Calculated properties

Crystal	Space group	System	Method	Result
C3H11N11O3	P-1	-	r2SCAN+rVV10	electron mass (along a) 6.5 m_e
FrYCdS3	Cmcm	-	r2SCAN+rVV10	electron density of states mass 0.46 m_e; effective density of conduction states at 300 K 7.8e+18 per cm³; distance to the next conduction band 0.15 eV; hole mass 1.6 m_e; hole density of states mass 2.6 m_e; effective density of valence states at 300 K 1.1e+20 per cm³
Pd6Sn2Ge	P-62m	119Sn Mössbauer spectrum	r2SCAN	isomer shift against CaSnO3 or SnO2 (Sn) 1.62 mm/s; quadrupole splitting (Sn) -1.00 mm/s; field gradient Vzz (Sn) 12.1 ×10²¹ V/m²; field gradient's asymmetry (Sn) 0.00
YSc2MgAu4	R-3m	-	r2SCAN	permittivity at 633 nm (ε1) -6.5; permittivity at 633 nm (ε2) 11